{"compound": "anatase TiO2", "system": "vanadium substitutional on titanium, net magnetization 0 μB (q = +1), 1 μB (q = 0)", "method": "HISS", "remark": "this method missed its lab check", "(+/0) charge transition level above the VBM [eV]": 2.08, "(+/0) charge transition level below the CBM [eV]": 2.38}
{"compound": "amorphous oxide of In and Ga in the atomic ratio 1:5", "system": "Ga atom (neighbours O at 1.89, 1.93, 1.93 and 2.14 Å; H at 1.65 Å; nearest metal Ga at 2.89 Å; 1.65 Å from the defect) at an O vacancy holding one H (charge +1; as H on metal; the missing O was bonded to 1 In and 2 Ga; nearest metals Ga at 2.0 Å, In at 2.1 Å, Ga at 3.0 Å, Ga at 3.1 Å and Ga at 3.6 Å)", "method": "r²SCAN", "remark": "not checked against measurements; a learned potential made the glass; without the cell's charged background, about 0.2 eV higher per unit of positive charge; with the core hole its sign may differ", "initial-state contribution to the Ga 1s binding energy shift from the average over Ga atoms in the defect-free film [eV]": 1.00, "initial-state Ga 1s core-level binding energy shift relative to the same atom in the defect-free structure [eV]": 0.23}
{"compound": "gas-phase conversion of Al(CH3)3 to Al(CH3)2(PH2) via protonolysis by PH3 with release of CH4", "method": "ωB97X-D3(BJ)", "Δ‡S at 298 K and 1 bar (singlet PES, referenced to separated reactants) [J/(mol K)]": -151.4, "ΔZPE‡ (singlet, relative to separated reactants) [kJ mol⁻¹]": 3.6}
{"compound": "stibnite Sb2S3", "space_group": "Pnma, orthorhombic", "system": "strontium substitutional on antimony, 4c Wyckoff site, 6 S neighbors, mean distance 2.84 Å", "method": "DD-RSH-CAM", "remark": "this method missed its lab check", "most positive stable charge state [e]": 1, "lowest stable charge state [e]": -1}
{"compound": "O vacancy decorated with 2 F atoms near the amorphous La2O3/amorphous HfO2 interface", "system": "within non-crystalline HfO2, 0.5 Å from interface no. 1", "method": "HSE06", "remark": "one site in one model; a lower structure may be missing; includes a wider rearrangement of the stack; its depth differs with its charge; not checked against measurements", "energy required to remove 2 F as free atoms, with the charge staying at +2 [eV]": 8.42, "total detachment energy of 2 F to free atoms, Fermi level at the valence band edge of amorphous La2O3 [eV]": 9.63}
{"compound": "amorphous SnO2 network", "system": "one H2 molecule, at one cell's bottleneck, in a ring of 5 Sn and 5 O atoms, centred 1.66 Å from the nearest atom of the undisturbed glass, closest contact H to O 1.70 Å", "method": "r2SCAN+rVV10", "remark": "a learned potential made the glass; for the intact gas, which may also react with the glass", "jump distance [angstrom]": 3.9, "largest net atomic displacement in the glass network on barrier crossing [angstrom]": 0.5, "hopping barrier for that one jump from its shallower minimum, using coarser settings [eV]": 0.34, "single-jump E_a from the more stable side (coarser settings) [eV]": 1.02}
{"compound": "amorphous In-Ga-Zn oxide (In:Ga:Zn = 4:1:1)", "system": "In atom (bonded to 6 O at 2.06 to 2.39 Å), defect-free, quenched sample 7", "method": "r2SCAN with semicore states", "remark": "such values missed their lab check, which had only other elements; a learned potential made the glass; the sign means little, as η is near 1", "quadrupole coupling constant C_Q of ¹¹⁵In [MHz]": 153}
{"compound": "interstitial H in amorphous Sn-Zn oxide (Sn:Zn = 1:2)", "system": "154-atom sample no. 1, Fermi level at the conduction band minimum, against ½H2", "method": "DD-PBE0", "remark": "a learned potential made the glass; not checked against measurements; includes a lasting rearrangement of the glass", "minimum E_form over sites (q = -1, hydroxyl next to 2 trapped electrons) [eV]": -0.67}
{"compound": "hydroxyl-terminated wurtzite ZnO(0001) with bridging OH at a surface density of 5.6 nm⁻²", "system": "surface Zn atom (bonded to 4 O; 1.3 Å below the adsorbate-free surface's top heavy atom) beside intact adsorbed iPrOH, coverage 0.92 × 10¹⁴ cm⁻²", "method": "r2SCAN+rVV10", "remark": "the slab has an unscreened polarization field; at best metastable, as a reacted form is lower; a bond of the surface opens", "shortest Zn–O bond length [angstrom]": 1.97, "d_max(Zn–O) [angstrom]": 2.05}
{"compound": "Ni2Al3", "space_group": "P-3m1, trigonal", "system": "cadmium diffusion via vacancies, initial Cd substitution on the Ni sublattice with an Ni vacancy, most stable pair places Cd on an Al site, chemical-potential bounds set by the pure elements or zero vacancy formation energy, no other compounds considered", "method": "RPBE on r2SCAN geometries", "remark": "the same calculation in r2SCAN missed its lab check; an upper bound; diffusion in real samples may be far faster", "diffusion activation energy at the equilibrium vacancy concentration under Ni-rich conditions [eV]": 3.80, "diffusion activation energy at the equilibrium vacancy concentration under Al-rich conditions [eV]": 2.31}
{"compound": "ZnSe", "system": "carbon substitutional on zinc, uncharged", "method": "r²SCAN", "isotropic on-site force constant of C [eV/Å²]": 6.0}
{"compound": "amorphous oxide of Ga and Zn in the atomic ratio 5:1", "system": "O atom (bonded to 1 Ga and 2 Zn; to 2 Ga and 2 Zn without the defect; 2.59 Å from the defect) at an O vacancy with one H 3.9 Å away (charge -1; as H on metal; the missing O was bonded to 2 Ga and 2 Zn; the metals nearest to the vacant site are Ga at 1.4 Å, Ga at 1.7 Å, Ga at 2.1 Å, Ga at 3.0 Å and Ga at 3.6 Å)", "method": "r²SCAN", "remark": "such values missed their lab check; a learned potential made the glass; metals trap two of the electrons", "¹⁷O C_Q [MHz]": 5.09, "η (EFG)": 0.72}
{"compound": "gaseous CuCl", "system": "name: copper monochloride", "method": "binary-encounter-Bethe (BEB) theory on G0W0 levels//ωB97X-D3(BJ)", "remark": "not checked against measurements", "σ_ion (total, electron impact, 100 eV) [Å²]": 6.89, "σ_ion (total, electron impact, 200 eV) [Å²]": 6.29, "σ_ion (total, electron impact, 500 eV) [Å²]": 4.31, "σ_ion (total, electron impact, 1000 eV) [Å²]": 2.81}
{"compound": "Si0.5Ge0.5(100), with OH on each dimer's Si and H on its Ge, on alternate sides of the row", "system": "reaction O-H* + InMe3 → O-InMe2* + CH4 (first ligand exchange), 1.22 nm² cell", "method": "r2SCAN+rVV10", "remark": "not checked against measurements; one random arrangement of the alloy", "reactant adsorption energy (negative if bound) [eV]": -1.06, "reaction energy with both reactants and products at infinite separation [eV]": -1.63, "ΔE_rxn from the separated reactants to the adsorbed products, prior to desorption [eV]": -1.70, "ΔE_des of the gaseous product [eV]": 0.07}
{"compound": "α-Al2O3", "space_group": "R-3c, rhombohedral", "system": "hydrogen-zinc pair (H_i–Zn_Al), net magnetization 1 μB (q = +1), 0 μB (q = 0)", "method": "HSE06", "remark": "such values missed their lab check", "Franck–Condon shift d_FC in charge state +1, from the geometry of charge state 0 [eV]": 0.86, "Huang–Rhys factor S for relaxation in charge state +1 from the geometry of charge state 0": 15, "1D effective phonon energy ħΩ, charge +1, +1/0 CCD [meV]": 41, "Franck–Condon shift d_FC in charge state 0, from the geometry of charge state +1 [eV]": 1.47, "Huang–Rhys factor S for relaxation in charge state 0 from the geometry of charge state +1": 26, "1D effective phonon energy ħΩ, charge 0, +1/0 CCD [meV]": 49}
{"compound": "unmodified iridium (111)", "system": "ordered monolayer of the thiol C12H23F3S (R-SH → RS* + ½ H2, R = 12,12,12-trifluorododecyl), coverage 3.14 molecules nm⁻², 1 per surface cell", "method": "r2SCAN+rVV10 on rev-vdW-DF2 geometries", "remark": "this kind of calculation missed its lab check; such changes were mostly too negative", "work function shift ΔΦ on coating [eV]": -0.64}
{"compound": "Ta(CH3O)5 adsorbate on an ε-TaN(10-11) slab with N termination", "method": "RPBE//rev-vdW-DF2", "remark": "the same calculation in rev-vdW-DF2 missed its lab check; some starts fell apart, so it may be short-lived", "adsorption energy ΔE_ads (exothermic negative) [eV]": -2.05, "formation energy (reference phases: Ta(s), CH4(g), H2O(g), H2(g)) [eV]": 1.20}
{"compound": "alpha-quartz SiO2", "space_group": "P3221", "system": "P on O's site, charge +1, C1 symmetry", "method": "PBEsol at r2SCAN's lattice", "remark": "the ground state's spin is unsure", "mean separation of the defect's phosphorus atom from 2 neighbouring silicon atoms [angstrom]": 2.222}
{"compound": "CH3CH2I on the (0001) face of ruthenium precovered by 1,3-cyclohexadiene at 1.9 per nm²", "system": "1.59 nm² cell, chd: 1,3-cyclohexadiene", "method": "rev-vdW-DF2", "remark": "this method missed its lab check on clean surfaces", "adsorption energy ΔE_ads (exothermic negative) [eV]": -1.25}
{"compound": "amorphous In-Ga-Zn oxide (In:Ga:Zn = 3:1:2)", "system": "In atom (neighbours O at 2.04, 2.15, 2.16 and 2.28 Å; H at 1.86 Å; nearest metal Ga at 3.23 Å; 1.86 Å from the defect) at an O vacancy holding two H (charge 0; as two H on metals; the missing O was bonded to 2 In, 1 Ga and 1 Zn; nearest metals In at 2.0 Å, In at 2.2 Å, Ga at 2.3 Å, Zn at 2.8 Å and Ga at 3.3 Å)", "method": "LAK ΔSCF on r2SCAN geometries", "remark": "not checked against measurements; a learned potential made the glass; includes a lasting rearrangement of the glass", "In 3d chemical shift in binding energy, referenced to the average of all In sites in the defect-free film [eV]": 0.12}
{"compound": "gaseous MnMe(CO)3", "system": "name: tricarbonyl(methyl)manganese", "method": "G0W0@ωB97X-D3(BJ)//ωB97X-D3(BJ)", "remark": "not checked against measurements; a ground state's spin is unsure", "electron binding energy of occupied level 1, numbered downward from the highest with degenerate levels taken together [eV]": 8.4, "electron binding energy of occupied level 2, numbered downward from the highest with degenerate levels taken together [eV]": 8.6, "electron binding energy of occupied level 3, numbered downward from the highest with degenerate levels taken together [eV]": 8.9, "electron binding energy of occupied level 4, numbered downward from the highest with degenerate levels taken together [eV]": 9.6, "electron binding energy of occupied level 5, numbered downward from the highest with degenerate levels taken together [eV]": 13.7, "electron binding energy of occupied level 6, numbered downward from the highest with degenerate levels taken together [eV]": 14.7}
{"compound": "orthorhombic antipolar ZrO2 (space group No. 61, Pbca) containing cerium on 12.5% of its cation sites", "system": "Zr28Ce4O64 SQS supercell, one configuration, matched to the polar phase's (111) plane at +2% biaxial strain, own lowest-energy orientation", "method": "r2SCAN+rVV10", "effective coordination number of cerium": 6.8, "mean bond length around Ce [angstrom]": 2.286, "effective coordination number of zirconium": 6.8, "mean bond length around Zr [angstrom]": 2.169, "effective coordination number of oxygen": 3.4, "mean bond length around O [angstrom]": 2.178}
{"compound": "diamond-cubic Ge", "space_group": "Fd-3m", "system": "C on Ge's site next to a vacancy of Ge, at the measured lattice, charge -2, spin 1, about Cs symmetry, nucleus: Ge with 1 C at 1.99 Å and 3 Ge at 2.48 to 2.51 Å, 1.99 Å from the atom with the most spin, mean of 3 alike", "method": "DD-PBE0 on HSE06 geometries", "remark": "the isotropic part lacks core polarization", "a_iso(⁷³Ge) [MHz]": 3.87, "b(⁷³Ge) (hyperfine tensor with A∥ = a + 2b) [MHz]": -0.11}
{"compound": "polar orthorhombic Hf0.5Zr0.5O2(111) thin film (space group Pca2_1) with platinum (111) top and bottom electrodes shorted together", "system": "6 cation planes thick, ordered alloy, fcc Pt strained to fit the film, abrupt single-domain model, polarization counted from cubic fluorite, with Al in place of all the outermost cations and 1/2 O removed for each outermost cation at its top interface, polarized toward the top interface", "method": "TASK on r2SCAN+rVV10 geometries", "remark": "the same calculation in HSE06 missed its lab check; an electrode reconstructed", "E_C − E_F at the interface that the polarisation points away from [eV]": 2.91, "electron Schottky barrier height with polarization pointing toward the interface [eV]": 3.43, "hole barrier Φ_h at the interface with negative bound polarization charge [eV]": 2.42, "hole barrier height for polarization directed toward the interface [eV]": 1.91}